{"compound": "Zr7In3N2", "space_group": "Cmmm", "method": "DFT-PBEsol", "B0 [GPa]": 135}
{"compound": "Th2Ag", "space_group": "I4/mcm", "method": "r²SCAN+rVV10", "B0 [GPa]": 78}
{"compound": "Ta3C", "space_group": "C2/m", "method": "DFT (r2SCAN)", "B0 [GPa]": 240}
{"compound": "Lu2Re3Si5", "space_group": "P4/mnc", "method": "DFT (r2SCAN)", "B0 [GPa]": 183}
{"compound": "LaMoO4", "space_group": "C2/c", "method": "DFT (r2SCAN)", "B0 [GPa]": 127}
{"compound": "Cs2HgGeTe4", "space_group": "I-42m", "method": "r²SCAN+rVV10", "B0 [GPa]": 19}
{"compound": "SrYScTe4", "space_group": "Pnma", "method": "DFT (r2SCAN)", "B0 [GPa]": 45}
{"compound": "Li4OI2", "space_group": "I4/mmm", "method": "r²SCAN+D4", "B0 [GPa]": 22}
{"compound": "Mn2FeAl3", "space_group": "P4/mmm", "method": "DFT (r2SCAN)", "B0 [GPa]": 120}
{"compound": "zinc-blende GaP", "space_group": "F-43m", "expt.": "bulk modulus 88.7 GPa (zincblende)", "method": "r²SCAN+rVV10", "B0 [GPa]": 90}
{"compound": "LiAlTiO4", "space_group": "Imma", "method": "DFT (r2SCAN)", "B0 [GPa]": 153}
{"compound": "InSb3Te6", "space_group": "P2_1/m", "method": "r²SCAN+rVV10", "B0 [GPa]": 25}
{"compound": "Y2MgCu2", "space_group": "P4/mbm", "method": "DFT (r2SCAN)", "B0 [GPa]": 65}
{"compound": "HfTa5Mo6", "space_group": "Immm", "method": "DFT-PBEsol", "B0 [GPa]": 231}
{"compound": "Ho2Os2Al", "space_group": "Immm", "method": "DFT (r2SCAN)", "B0 [GPa]": 128}
{"compound": "KZn4As2P", "space_group": "P4/mmm", "method": "r²SCAN+rVV10", "B0 [GPa]": 43}
{"compound": "LiNiVO4", "space_group": "P4_322", "method": "r²SCAN+U", "B0 [GPa]": 135}
{"compound": "M'-GdTaO4", "method": "DFT (r2SCAN)", "B0 [GPa]": 159}
{"compound": "Ca4(CN2)N2", "space_group": "Pnma", "method": "DFT (r2SCAN)", "B0 [GPa]": 72}
{"compound": "Li2B2Se5", "space_group": "C2/c", "method": "r²SCAN+rVV10", "B0 [GPa]": 49}
{"compound": "Cu2RuO5", "space_group": "I4mm", "method": "r²SCAN+U+rVV10", "B0 [GPa]": 41}
{"compound": "Bi2In2Se5", "space_group": "P3m1", "method": "r²SCAN+rVV10", "B0 [GPa]": 31}
{"compound": "Cs2ZnF4", "space_group": "I4/mmm", "method": "r²SCAN+rVV10", "B0 [GPa]": 43}
{"compound": "CdZnTe2", "space_group": "P-4m2", "method": "DFT (r2SCAN)", "B0 [GPa]": 45}
{"compound": "Sc4AlN3", "space_group": "P6_3/mmc", "method": "r²SCAN+rVV10", "B0 [GPa]": 149}
{"compound": "Cu2CdSnTeS3", "space_group": "Cm", "method": "r²SCAN+rVV10", "B0 [GPa]": 68}
{"compound": "LaMg3Rh", "space_group": "P21/m", "method": "DFT (r2SCAN)", "B0 [GPa]": 49}
{"compound": "Mg31AuC48", "space_group": "Cm", "method": "DFT (r2SCAN)", "B0 [GPa]": 114}
{"compound": "CsYHgSe3", "space_group": "Cmcm", "method": "r²SCAN+rVV10", "B0 [GPa]": 28}
{"compound": "Y4BiTe3", "space_group": "I4/mmm", "method": "r²SCAN+rVV10", "B0 [GPa]": 67}
{"compound": "Sn8Po(CN)(SCN)7F8", "space_group": "Cm", "method": "r²SCAN+rVV10", "B0 [GPa]": 16}
{"compound": "epsilon1-Cu3Ge", "space_group": "Pmmn", "method": "DFT (r2SCAN)", "B0 [GPa]": 144}